First-principles data

[r2SCAN+rVV10] a-Si3N4 with 4.3 NH2/nm² and 4.3 NH/nm², etch step (*N)SiF3 + HF(g) → *NH + SiF4(g) (HF breaking the last Si-N back bond, with a neighbouring group of the surface as the proton's relay; once the site has reacted with 2 HF; the site also has a dative bond to *NH2), reactant geometry at Si: r(Si–F) = 1.61, 1.61, 1.63 Å and r(Si–N) = 1.73, 2.15 Å, scissile bond 1.73 Å, A_cell = 1.16 nm² (remark: this method missed its lab check on barriers; a barrierless path may exist; a lower path may exist; its edge-sharing tetrahedra may be unusually reactive; one patch of a glass that a learned potential made; one site of one small amorphous model; the saddle covers only part of the step; the surface is metastable, as it has a lower form): forward barrier from the adsorbed state = 2.30 eV, ΔETS vs. isolated reactants = 1.41 eV, reverse activation energy from an intermediate = 2.75 eV